Tl2Te [C2/c] was studied in r2SCAN+rVV10, where its E_form equals -0.34 eV per atom. Experimentally, it has a formation enthalpy of -92 kJ/mol (298 K).